First-principles data

BSc$_{4}$Se$_{3}$ (space group R$\bar{3}$m, no. 166) | r2SCAN meta-GGA | density 4.61 g/cm³ | energy above competing phases 140 meV/atom | cohesive energy 5.19 eV/atom | states at Fermi level 0.55 per eV per atom
Mn$_{2}$Fe(CN)$_{6}$ (manganous ferrocyanide) (space group P$\bar{3}$1m, no. 162), temperature: 1000 | PET-OMat | difference between the largest and the smallest expansion along the cell's axes, from 300 K to 1000 K, in dynamics under a universal potential 37.0 10⁻⁶/K
O$_{8}$PdSc$_{4}$ (space group Cmmm, no. 65) | r²SCAN+U+rVV10 | theoretical least direct gap 1.98 eV
Al$_{2}$CTi$_{6}$ (space group Fm$\bar{3}$m, no. 225) | r2SCAN meta-GGA | volume 15.5 Å³/atom